Computed values

When zinc-blende ZnS (F-43m) (+1.5% shear strain between [001] and [110]) is calculated with DFT-r2SCAN, the theoretical band gap is 2.68 eV. In the lab, unstrained ZnS (cubic, F-43m) shows a band gap of 3.8 eV (single crystal). When CaPt5 (P6/mmm) is calculated with DFT-PBEsol, the heat of formation is -0.49 eV atom⁻¹. When BGa2P3 (Imm2) (under 10 GPa) is calculated with DFT-r2SCAN, the maximum distance from B to its first-shell neighbors is 2.037 Å and the volumetric change is -7.702 %. We ran DFT-PBEsol on ordered GaP0.25As0.75 (Pmm2) and found that its heat of formation is -0.33 eV atom⁻¹.